{"compound": "bixbyite indium(III) oxide", "space_group": "Ia-3", "system": "Si interstitial (Si_i)", "method": "r2SCAN with HSE06 band edges", "remark": "a lower state may be missing; a further charge may be stable", "maximum stable charge state, q_max [e]": 4, "lowest stable defect charge state [e]": 3}